Calculated properties

HgGaSbTe (space group R3m)
functional: r²SCAN
average volume per atom: 31.9 Å³/atom

Ba3SrAu2O4I2 (space group Cm)
functional: r²SCAN
unit-cell parameter a: 20.84 angstrom
cell parameter along the b axis: 4.310 angstrom
c: 7.483 angstrom
ρ_calc: 6.029 g/cc
average nearest-neighbor distance: 2.435 angstrom
lattice angle β of the conventional cell: 96.94 deg

Ni5PtCo2 (space group I4/mmm)
functional: LDA (VWN)
DOS within ~0.4 eV of EF: 1.440 states/eV per atom
spin polarisation of the electronic states near the Fermi level: -66.10 %
largest local magnetic moment (spin contribution): 1.720 μB

YCu4Zn2 (space group I4/mmm), under biaxial strain of +2.25% in the (001) plane
functional: GGA-PBEsol
DOS within ~0.2 eV of EF: 0.460 states/eV per atom
mean in-plane stress σ∥ (positive = tensile): 4.973 GPa

MgAgZn4Al6 (space group C2/m)
functional: GGA-PBEsol
average volume per atom: 16.0 Å³/atom

RbIF (space group I4/mmm), keeping the CsIF lattice
functional: HSE
computed direct band gap: 2.858 eV

Nb3Rh (space group Pm-3n)
functional: HSE
remark: doubtful: it includes the strain energy of another functional's geometry
formation enthalpy: -0.41 eV per atom

Li2NaTaS4 (space group P-42m), under biaxial strain of +4.5% in the (001) plane
functional: PBEsol0
computed direct band gap: 5.066 eV

Ag4In3SnSb4 (space group Pm)
functional: PET-OMAD-S (machine-learned potential)
arithmetic mean of the Voigt and Reuss shear moduli: 13.34 GPa
Young's modulus E in the Hill approximation: 37.58 GPa
ω_max(Γ) of the simulation cell: 163.6 1/cm
mixing energy relative to AgInSb and AgSnSb in the Ima2 structure: 0.014 meV/atom
VRH Poisson's ratio: 0.408
longitudinal acoustic velocity (polycrystalline average): 3.196 km/s

Ti2IrAl5 (space group C222)
functional: HSE
remark: doubtful: it includes the strain energy of another functional's geometry
formation enthalpy: -0.55 eV per atom

Rb5NaSOTe (space group P4mm)
functional: GGA-PBEsol
remark: doubtful
ε(0): 8.6

Ti5Ir3 (space group P4/mmm)
functional: r²SCAN+rVV10
average volume per atom: 15.0 Å³/atom